Calculated properties

1. Sc4SiSeS2 in P2/m: DFT-r2SCAN formation energy -1.7 eV/atom
2. tetragonal Ba₅GeSi₂ in I4/mcm: DFT-r2SCAN bulk resistivity times mean free path along the axis where the product is largest 194 ×10⁻¹⁶ Ω m²
3. tetragonal EuZn₂Sn₂ in P4/nmm: DFT-r2SCAN density 7.30 g cm⁻³
4. orthorhombic CsP in P2₁2₁2₁: r²SCAN+rVV10 effective mass of electrons along the crystallographic a axis 0.34 mₑ, m_e*[001] 0.67 mₑ, electron effective mass along the b axis 2.8 mₑ
5. SrNiRhGa2 in I-4m2: DFT-r2SCAN absolute value of the nuclear quadrupole coupling constant of gallium 12.3 MHz, highest nuclear quadrupole resonance frequency of gallium 6.84 MHz
6. monoclinic CsRbAgP in P2₁/m: r²SCAN+rVV10 electron effective mass along the b axis 0.26 mₑ, effective mass of conduction electrons along a direction inclined 5° to the reciprocal lattice vector a* 0.47 mₑ, electron effective mass in a direction tilted 5 degrees from the c axis 0.58 mₑ
7. IrPdZn4 in C2/m: DFT-r2SCAN bulk elastic modulus 155 GPa
8. YCo3Si7 in R-3c: DFT-r2SCAN position of the reflectivity dip 420 nm, reflectivity at the dip 49 %
9. orthorhombic La₃ZnAl in Cmcm: DFT-r2SCAN magnetization M 0.2 μB/atom
10. hexagonal ScHf₅ in P6̄2m: DFT-r2SCAN real permittivity ε′ at 633 nm 7.4, absorptive part ε_2 of the complex permittivity for 633 nm light 21
11. trigonal Sc₃Cu₈In in P3m1: DFT-r2SCAN hyperbolic spectral bandwidth Δ(ħω) 0.00 eV, mean imaginary part of the interband dielectric function from 800 to 2500 nm 52
12. tetragonal Ti₅VSb₂ in P4̄m2: DFT-r2SCAN formation energy -0.4 eV/atom